DFT results

[r2SCAN+rVV10] otherwise H-passivated Si(001)-2×1 surface with non-rebonded SB steps, reaction SiCl3* + H* → SiCl2* + HCl(g) (elimination from an adsorbed fragment; the group's Cl leaves with the other site's H) at two neighbouring atoms of a step's edge (Si-SiCl3 and Si-H), 4.73 nm² cell (remark: the path's product lies well above the lowest): ZPE contribution to the reaction energy, taken to the separated products = -0.09 eV
[r2SCAN+rVV10] β-phase Si₃N₄ (0001) surface functionalized with NH₂ at 6.0 groups/nm² and NH at 6.0 groups/nm², etch step (*N)2(*NH)Si(CH3) + HCl(g) → (*N)2(*NH)SiCl + CH4(g) (HCl replacing CH3), 1.50 nm² cell: vibrational zero-point energy of the separated products relative to that of the separated reactants = 0.07 eV
[r2SCAN+rVV10] α-cristobalite SiO2(101) with 4.9 single silanols per nm², reaction O-BEt2* + O3 → O-BEt(OOOEt)* (oxidant's insertion; following O-H* + BEt3 → O-BEt2* + C2H6; the grafted B is bonded to one O of the surface), 1.63 nm² cell: ZPE correction to the reaction energy, separated reactants → product = 0.16 eV
[r2SCAN+rVV10] a-CaMgSi₂O₆, reaction Mg-O + HF → Mg-F + H-O of one molecule with one Mg-O bond, at one 2.14 Å bond picked as typical, with the attacked Mg bonded to 4 O, and the leaving O to 1 Si and 3 Mg at angles of 88°, 116° and 133° to the bond (remark: a learned potential made the glass; other bonds change too; the molecule falls apart with no barrier): ΔE_ZPE for the reaction (starting from the free gas and the empty glass) = 0.12 eV